| Formula | Case | Method | Remark | Result |
|---|---|---|---|---|
| interstitial H at the interfaces of SiO2 with both polar surfaces of 4H-SiC | 1.5 Å into the amorphous SiO2 from interface 2, the C face, (000-1), of 4H-SiC against SiO2, bonded to 2 O at charge +1, bonded to 1 O at charge -1, Fermi level at the VBM of 4H-SiC, against H2 molecules | DFT-HSE06 | one site in one model; the H stays a proton, with its electrons on the stack's own atoms; not checked against measurements | formation energy of the 0 charge state 1.14 eV |
| interstitial fluorine in amorphous InGaZnO4 | fluoride bridging three Zn atoms when the charge is -1, Zn–F bonds 2.07 Å, 2.10 Å and 2.11 Å long, EF at the conduction band bottom, F chemical potential taken from ½F2 | HSE06 (relaxed in HSE06) | a learned potential made the glass; not checked against measurements; one site in one model; includes a lasting rearrangement of the glass | energy required to form the defect in charge state -1 -3.16 eV |
| CH3CHCHC adsorbed on the Mo (110) facet | - | optB88-vdW//rev-vdW-DF2 | the same calculation in rev-vdW-DF2 missed its lab check | formation energy (reference species: CH4(g), H2(g)) 2.50 eV |
| interstitial molecular O2 in amorphous gallium zinc oxide (Ga:Zn = 1:5) | site adjoining a void, optimized at q = 0 to O2 of spin multiplicity 3, one O with a 2.49 Å bond to Zn, the other with no M–O bond, εF at the CBM, chemical potential from O2 gas | HSE06 (relaxed in HSE06) | a learned potential made the glass; not checked against measurements, and a related check on crystals missed; without dispersion; one site in one model | energy required to form the defect in charge state 0 0.49 eV; energy required to form the defect in charge state -1 -0.08 eV; energy required to form the defect in charge state -2 -0.56 eV |
| Ni(CH3CH(CH2)NC(CH3)NCH(CH3)CH3) adsorbed on Al/Ni-terminated NiAl(110) | - | optB88-vdW//rev-vdW-DF2 | the same calculation in rev-vdW-DF2 missed its lab check | formation energy referenced to solid Ni and gas-phase CH4, NH3 and H2 6.65 eV |
| star-C4 adsorbed on Si-terminated CoSi2(111) | star-C4: three bare carbon atoms around a fourth | optB88-vdW//rev-vdW-DF2 | the same calculation in rev-vdW-DF2 missed its lab check | formation energy (reference species: CH4(g), H2(g)) 9.10 eV |
| a-In-Ga-O (In:Ga = 2:1) containing an O_i defect | site average, EF at the conduction-band edge, referenced to ½O2 | DFT-HSE06 | a learned potential made the glass; not checked against measurements, and a related check on crystals missed | energy required to form the defect in charge state 0 1.00 eV; energy required to form the defect in charge state -2 -0.53 eV |
| CHC(CH)OH adsorbed on the Ni (111) facet | - | optB88-vdW//rev-vdW-DF2 | the same calculation in rev-vdW-DF2 missed its lab check | E_f [CH4(g)/H2O(g)/H2(g) reference] 3.46 eV |
| Rh(CH2CHCH) adsorbed on the Rh (211) facet | - | optB88-vdW//rev-vdW-DF2 | the same calculation in rev-vdW-DF2 missed its lab check | formation energy with Rh(s), CH4(g) and H2(g) as reference states 2.32 eV |
| CH3C(CH)(CH3)NH2 adsorbed on Ir(111) | - | RPBE//rev-vdW-DF2 | the same calculation in rev-vdW-DF2 missed its lab check | E_f [CH4(g)/NH3(g)/H2(g) reference] 3.55 eV |
| CH2C(C)CH2O adsorbed on the Ru (10-15) facet | - | rev-vdW-DF2 | this method missed its lab check | E_f [CH4(g)/H2O(g)/H2(g) reference] 2.80 eV |
| N on O's site in amorphous In-Ga-Zn oxide (In:Ga:Zn = 3:1:1) | at an O site originally bonded to Ga at 1.86 Å, Zn at 2.06 Å, In at 2.34 Å, In at 2.48 Å, Fermi level at the conduction band minimum, against ½N2 and ½O2 | DFT-HSE06 | a learned potential made the glass; not checked against measurements, and a related check on crystals missed; a single hole may be bound too weakly; one site in one model | energy required to form the defect in charge state 0 4.65 eV |